The point defect Cu(Au) in tetragonal Sr2Au (I4/mcm, #140) (1 of 8 replaced) was studied in PET-OMat-S (machine-learned potential), where its substitution energy E_sub equals 1.66 eV.

Within r2SCAN+rVV10, Zn5S2Te3 (I-4m2) is found to have an average volume per atom of 24.3 Å3/atom.